First-principles data

1. Sr2Cu2ZrS5 (space group C2/m), temperature: 900, bands: hse06: Boltzmann transport at a constant relaxation time (r²SCAN's bands fitted to HSE06's, with spin-orbit coupling) thermopower of the undoped material at 900 K -102 μV K⁻¹
2. Sr2Sn (space group Pnma), temperature: 900, bands: hse06: Boltzmann transport at a constant relaxation time (r²SCAN's bands fitted to HSE06's, with spin-orbit coupling) thermopower of the undoped material at 900 K -204 μV K⁻¹
3. BiSb₃Te₆ (space group R3m), temperature: 900, bands: hse06: Boltzmann transport at a constant relaxation time (r²SCAN's bands fitted to HSE06's, with spin-orbit coupling) thermopower of the undoped material at 900 K 41 μV K⁻¹